Computed values

Formula	Space group	Theory	Formation energy [eV/atom]	experimental value
Pt₅CdGe	P4/mmm	r2SCAN	-0.33	-
Li2Ce2Ge3	Cmcm	r2SCAN	-0.75	-
YMnSi	P4/nmm	r2SCAN	-0.67	-
La₉B₃C₆Br₅	Pmmn	r2SCAN	-1.12	-
Cs₂CoMnSe₄	C2/c	r²SCAN+rVV10	-0.95	-
Ti₃Pd₄Sn	Pmma	r2SCAN	-0.53	-
Nb₂Ni₂Al	Cmmm	r2SCAN	-0.32	-
NaMgNiIO₆	P312	r2SCAN	-1.23	-
Ba₁₃Y₆F₄₃	R3	r2SCAN	-4.27	-
BiTaO4	Cm	r2SCAN	-2.34	-
Zr2CrRh	P4/mmm	r2SCAN	-0.36	-
graphite (C)	P6₃/mmc	r²SCAN+rVV10	0.00	C (diamond, Fd-3m): formation enthalpy 0.45 kcal/mol (298.16 K, relative to graphite)
ordered HfAs₀.₂₅P₀.₇₅	R3̄m	r2SCAN	-1.30	-
C₁₈H₆F₁₈N₂	P1̄	r²SCAN+rVV10	-0.93	-
CrNbF₆	P1̄	r²SCAN+U	-3.06	-
MgP₄O₁₁	P2₁/c	r2SCAN	-2.40	-